Relaxed structures from a DFT study of Si on Y's site next to a vacancy of Y in Y2O3 (Ia-3); on the Y site with 6 O at a mean 2.28 Å and the Y site with 6 O at a mean 2.28 Å

They can include metastable forms, forms that only their symmetry keeps from distorting, and reference structures, such as a clean host or a free molecule. Many lattices were held, and may come from another functional. Learned potentials proposed many of the starting structures, and made any amorphous part.

A supercell with the defect (96 O, 1 Si and 62 Y atoms, charge -1, net moment 1 μB), relaxed in HSE06:
159
Lattice="0 -10.6089 -10.6089 -10.6089 10.6089 0 10.6089 0 -10.6089" pbc="T T T"
O 6.768 -6.685 -20.196
O 9.345 -8.89 -19.671
O 1.565 -1.309 -19.417
Y 7.62 -5.335 -18.587
Y -2.291 0.043 -18.608
Y 5.332 -2.65 -18.215
Y -0.018 2.65 -18.218
O 9.237 -6.31 -17.367
O 3.929 -4.264 -17.423
O 1.396 1.07 -17.375
O 6.356 -6.809 -17.301
O 1.028 -3.851 -17.282
O -1.027 -1.475 -17.216
O 6.805 -3.937 -16.961
O 3.858 -1.393 -16.939
O -1.467 1.397 -16.852
Y 7.964 -7.605 -15.908
Y 5.303 -5.314 -15.932
Y 2.64 -3.006 -15.94
Y -2.636 -2.291 -15.91
Y 0.005 0.008 -15.908
Y 2.653 2.321 -15.903
O 3.82 -6.74 -14.868
O -1.478 -3.912 -14.869
O 9.132 -3.911 -14.86
O 1.505 -1.389 -14.859
O -3.893 1.384 -14.86
O 6.362 -1.517 -14.558
O 4.252 -3.848 -14.55
O -4.276 -1.485 -14.521
O 1.06 1.501 -14.514
O -1.036 3.84 -14.528
O 6.671 -6.36 -14.409
O 1.385 -4.276 -14.414
O -1.39 -1.037 -14.385
O 3.923 1.048 -14.42
O 3.785 -9.743 -14.322
Y 5.29 -7.945 -13.6
Y 0.003 -2.652 -13.612
Y 2.994 -5.322 -13.263
Y -3.02 0.004 -13.263
Y 2.309 -0.003 -13.262
Si -7.868 0.074 -13.258
Y -2.311 5.317 -13.262
Y -2.285 -5.305 -13.242
Y 7.627 0.021 -13.249
Y 0.036 -8.04 -12.992
Y 5.31 -2.662 -12.932
Y -5.32 -2.649 -12.913
Y 0 2.654 -12.92
O 2.067 -9.367 -12.314
O -6.883 -0.876 -12.261
O 1.405 -6.417 -12.083
O 6.665 -4.281 -12.112
O -3.935 -4.225 -12.112
O 3.912 -1.073 -12.112
O -1.395 1.047 -12.101
O 1.38 4.267 -12.137
O 4.279 -6.796 -11.987
O -1.033 -3.799 -11.981
O 1.039 -1.485 -11.989
O -4.268 1.509 -11.993
O 6.273 1.456 -12.002
O 4.249 3.854 -11.996
O -1.046 6.817 -12.011
O 3.802 -3.942 -11.666
O -3.888 -1.364 -11.656
O 6.781 -1.398 -11.675
O 1.482 1.383 -11.652
O -1.502 3.925 -11.669
O -1.475 -6.631 -11.629
Y 2.683 -7.683 -10.67
Y -5.298 -5.302 -10.604
Y 0.012 -5.346 -10.615
Y 5.306 -5.306 -10.614
Y -2.651 -3 -10.611
Y 2.652 -2.316 -10.62
Y 0.002 0.001 -10.62
Y 5.315 -0.013 -10.621
Y -5.313 0.055 -10.592
Y -2.649 2.316 -10.613
Y 8.021 2.284 -10.649
Y 2.652 3.005 -10.616
Y -0.005 5.31 -10.618
Y -2.653 7.627 -10.577
Y -7.977 -2.306 -10.454
O 1.501 -3.933 -9.554
O -1.496 -1.379 -9.576
O -6.811 1.369 -9.551
O 3.791 1.378 -9.572
O -3.822 3.911 -9.558
O 1.489 6.631 -9.595
O -6.245 -1.469 -9.266
O 1.035 3.794 -9.252
O -1.733 9.061 -9.309
O 1.092 -6.83 -9.245
O -4.241 -3.822 -9.227
O 4.249 -1.514 -9.223
O -1.056 1.492 -9.232
O -1.387 6.252 -9.152
O -4.286 6.764 -9.218
O -1.371 -4.26 -9.121
O 1.379 -1.05 -9.141
O -3.935 1.043 -9.132
O 6.623 1.011 -9.13
O -6.691 4.23 -9.146
O 3.918 4.259 -9.132
Y 0.012 -2.651 -8.311
Y 5.316 2.635 -8.328
Y -5.309 2.654 -8.288
Y -0.055 7.997 -8.29
Y 2.313 -5.325 -7.976
Y -2.294 -0.007 -7.961
Y 2.999 -0.004 -7.983
Y -2.989 5.291 -7.961
Y 2.292 5.311 -7.974
Y -7.617 -0.015 -7.912
Y -0.002 2.656 -7.621
Y -5.268 7.959 -7.622
O -3.899 -1.044 -6.8
O 1.376 1.009 -6.846
O -1.378 4.238 -6.779
O -6.679 6.357 -6.766
O -3.953 9.576 -6.76
O 1.081 -3.768 -6.666
O -1.005 -1.471 -6.687
O -6.328 1.511 -6.656
O 4.26 1.472 -6.664
O -4.254 3.809 -6.673
O -1.498 1.37 -6.35
O 1.506 3.924 -6.398
O 3.772 -1.383 -6.332
O -9.097 3.97 -6.33
O -3.802 6.686 -6.349
Y 0.011 -5.28 -5.302
Y -2.63 -2.3 -5.317
Y -5.291 0.001 -5.293
Y -0.019 0.12 -5.271
Y 2.598 2.324 -5.345
Y -2.637 3.001 -5.264
Y -5.272 5.287 -5.291
Y 0.001 5.291 -5.294
Y -7.868 7.579 -5.318
Y -5.307 10.58 -5.328
O -3.824 1.382 -4.269
O 0.829 1.795 -4.238
O -6.803 3.952 -4.245
O -1.335 -1.048 -3.856
O -1.075 3.867 -3.894
O -6.318 6.792 -3.925
O -3.927 4.26 -3.799
O -9.204 6.483 -3.827
O 1.787 -0.956 -3.576
Y -0.021 -2.616 -2.966
Y -5.309 2.647 -2.989
Y -7.608 5.338 -2.632
O -1.506 1.259 -1.726
O -9.701 8.78 -1.151
O -6.776 6.748 -1.034
